First-principles data

When SrVO3Cl (Pnma) is calculated with DFT-r2SCAN, the maximum polar LO phonon wavenumber is 1041 cm⁻¹. We ran r²SCAN and r²SCAN+rVV10 on hexagonal lanthanum bromide and found that its maximum polar LO phonon wavenumber is 189 cm⁻¹. We ran DFT-r2SCAN on La3AuO6 (P2/m) and found that its maximum polar LO phonon wavenumber is 660 cm⁻¹. We ran DFT-r2SCAN on CaY2S4 (Pnma) and found that its maximum polar LO phonon wavenumber is 353 cm⁻¹. We ran r²SCAN and r²SCAN+rVV10 on SmSI (R-3m) and found that its maximum polar LO phonon wavenumber is 311 cm⁻¹. When tetragonal scheelite bismuth vanadate (I41/a) is calculated with DFT-r2SCAN, the maximum polar LO phonon wavenumber is 887 cm⁻¹. When CaZrGe2O7 (C2) is calculated with DFT-r2SCAN, the maximum polar LO phonon wavenumber is 924 cm⁻¹. When In5S5Cl (P21/m) is calculated with DFT-r2SCAN, the maximum polar LO phonon wavenumber is 333 cm⁻¹. We ran DFT-r2SCAN on BiMg2AlO6 (R3) and found that its maximum polar LO phonon wavenumber is 704 cm⁻¹. We ran r²SCAN+U and HSE06 on MgMnSi2O6 (C2/c) and found that its maximum polar LO phonon wavenumber is 1131 cm⁻¹. When chalcopyrite MgSnAs2 (I-42d) is calculated with r²SCAN and r²SCAN+rVV10, the maximum polar LO phonon wavenumber is 309 cm⁻¹. When ZnAl4S7 (Pmn21) is calculated with r²SCAN and r²SCAN+rVV10, the maximum polar LO phonon wavenumber is 554 cm⁻¹.